Computed values

| Crystal | Space group | Case | Theory | Result |
|---|---|---|---|---|
| rhombohedral BaSr2(PO4)2 | R-3m | - | r2SCAN | net spin moment 0.00 μB/atom |
| rhombohedral NaTaN2 | R-3m | - | r2SCAN+rVV10 | net spin moment 0.00 μB/atom |
| tetragonal Hf3GeO8 | I-42m | - | r2SCAN | density 9.43 g/cm3; decomposition energy ΔE_d (compound minus competing phases) 12 meV per atom; energy of cohesion 7.11 eV per atom |
| hexagonal HfZr2N | P63/mmc | - | r2SCAN | r.m.s. velocity on the Fermi surface 3.25 10⁵ m/s; plasma energy along the a direction 3.80 eV; ω_p,b 3.80 eV; unscreened plasma frequency along c 2.94 eV |
| orthorhombic BeRh2O4 | Pnma | - | HSE06 | formation energy per atom -1.50 eV per atom |
| orthorhombic ScZr2N3 | Immm | - | r2SCAN | logarithmic moment ω_log of the Eliashberg spectral function at the r2SCAN level 36.7 meV; clean-limit London penetration depth (r2SCAN) 35 nm; ξ_clean (r²SCAN) 281 nm; superconducting gap variation over the Fermi surface (r2SCAN) 46 %; electron–phonon coupling constant times mean square phonon energy in r2SCAN 995 meV² |
| Cd3Te2S | P3m1 | (01-14) surface | r2SCAN | surface energy γ 0.27 J/m² |
| Pd7Se2 | P21/c | - | r2SCAN+rVV10 | hyperbolic bandwidth 0.00 eV; C* 3; lightness index L* 76; CIE a* 1; CIELAB b* 3; plasma energy (minimum over polarisation directions) 2.27 eV |